| Compound | Symmetry | System | Functional | Result | experiment |
|---|---|---|---|---|---|
| FeCoB2 | Pmmn, No. 59 | - | r2SCAN | elastic shear modulus 168.9 GPa; modulus of elasticity in tension 419 GPa | - |
| CaCuO2 | Cmcm, No. 63 | - | an independent-particle absorption spectrum (r2SCAN+U+rVV10) | theoretical maximum solar cell efficiency for a film 30 nm thick 13.5 % | - |
| BiRhSe | Pbca, No. 61 | (001) surface plane | r2SCAN+rVV10 | surface energy per unit area 0.86 J/m2 | - |
| MgAl2O4 | Fd-3m, No. 227 | temperature: 300 | Boltzmann equation in PET-MAD, on a structure that the potential relaxed and DFT didn't | fractional contribution of the wave-like channel to κph at T = 300 K from the BTE using a machine-learning potential (MLP) 3.31 %; four-phonon scattering fraction for heat-carrying phonons at 300 K (BTE, MLIP) 2.2 %; MFP below which phonons contribute 50% of κ_lat at 300 K (ML potential, BTE) 70.5 nm; lattice thermal conductivity κa at 300 K (Boltzmann transport, ML potential) 33.24 W/m-K; lattice thermal conductivity κb at 300 K from BTE calculations with an ML potential 33.24 W/m-K; MLIP-based BTE lattice thermal conductivity along c at 300 K 33.24 W/m-K | thermal conductivity = 0.15 W/(cm K) (spinel, single crystal, 298 K) |
| Te9S | P3_121, No. 152 | - | r2SCAN | density ρ 5.55 g/cc; energy relative to competing phases 12 meV per atom; cohesive energy Ec 2.33 eV per atom | - |
| ScTiRuRh | F-43m, No. 216 | - | r2SCAN | formation energy from the elements -0.86 eV per atom | - |
| LiInSeS | F-43m, No. 216 | - | HSE06 | calculated E_gap 1.97 eV | - |
| Na2ZnSiO4 | C222_1, No. 20 | - | r2SCAN | density ρ 3.35 g/cc; cohesive energy Ec 4.79 eV per atom | Na2ZnSiO4 (Pc): density = 3.4 g/cm³ (single crystal) |
| ScTi2B2N2 | R-3m, No. 166 | - | r2SCAN | formation energy from the elements -1.64 eV per atom | - |
| Ca2SnTeO7 | Imma, No. 74 | - | HSE06 | formation energy from the elements -2.08 eV per atom | - |
| LiHf4TiCo5Sb4Te2 | P3m1, No. 156 | temperature: 300 | Boltzmann equation in the hybrid HSE06 | HSE06 average phonon linewidth-to-frequency ratio at 300 K 1.2 %; fractional contribution of the wave-like channel to κph at T = 300 K (BTE, HSE06 force constants) 5.45 % | - |
| Zn3In2As2Se2S | Imm2, No. 44 | - | r2SCAN | formation energy from the elements -0.65 eV per atom | - |